* an O vacancy holding two H in amorphous InGaZnO4 (cooled at 3 K/ps), mean over sites: DFT (r2SCAN) (remark: a learned potential made the glass; not checked against measurements) reaction energy per H of filling the vacancy from H2 gas (negative if favourable) (charge 0 when empty and 0 when filled, Fermi level at the conduction band minimum) 0.20 eV, reaction energy per H of filling the vacancy from H2 gas (negative if favourable) (charge +2 when empty and 0 when filled, Fermi level at the conduction band minimum) 0.37 eV